| Compound | Case | Functional | Remark | Result |
|---|---|---|---|---|
| SiClN(C(CH3)(NCH3))(CH3) adsorbed on Ni/Si-terminated NiSi(111) | - | r2SCAN+rVV10//rev-vdW-DF2 | the same calculation in rev-vdW-DF2 missed its lab check; some starts fell apart, so it may be short-lived | E_f vs. CH₄(g), NH₃(g), SiH₄(g), HCl(g) and H₂(g) 1.64 eV |
| a-TiO₂ (4.1 OH/nm²) | full inhibitor layer of ethanol (bound by EtOH + OH* → C2H5O* + H2O), in-plane cell area 1.46 nm², areal density of 4.1 molecules/nm² | ωB97M-V//r2SCAN+rVV10 | r2SCAN+rVV10 missed its lab check on layers' densities and losses; one patch of a glass that a learned potential made; sensitive to the site | average energy change of the reaction per molecule -0.15 eV; ΔEr of re-attaching the weakest-held molecule 0.03 eV |
| am-InGaZnO₄ | O atom (bonded to 3 Ga; 3.66 Å from the defect) at an O vacancy holding one H (charge +1; as H on metal; the missing O was bonded to 1 In, 2 Ga and 1 Zn; nearest metals Ga at 1.8 Å, Zn at 2.1 Å, In at 2.3 Å, Ga at 2.3 Å and Ga at 3.4 Å) | r²SCAN | not checked against measurements; a learned potential made the glass; without the cell's charged background, about 0.2 eV higher per unit of positive charge; with the core hole its sign may differ | O 1s binding energy shift without final-state effects, relative to the O average in the defect-free film 0.23 eV; ΔEB(O 1s, initial state) with respect to the same site in the defect-free cell -0.22 eV |
| amorphous SiO2 with 4.1 OH per nm², carrying the product of O-H* + Mo(C6H6)2 → O-Mo(C6H6)(C6H6·H)* | reaction Mo(C6H6)(C6H6·H)* + H2 → MoH(C6H6)(C6H6·H)* + H* (with that H on an atom that held the fragment, and then MoC12H14 leaves to the gas), 1.45 nm² of surface per supercell | r2SCAN+rVV10 | not checked against measurements; one patch of a glass that a learned potential made; the precursor's own reaction is doubtful; the slab has a lower form | reaction energy from the separated reactants to the adsorbed products -0.12 eV; net reaction energy with reactants and products at infinite separation 1.17 eV; product desorption energy 1.28 eV |